Li3LaCSe (space group Cm), As substituting for Se, 1 in 4
functional: PBE+D3(BJ)
calculated widest gap near the Fermi level: 1.383 eV
calculated gap between filled and empty levels: 0.000 eV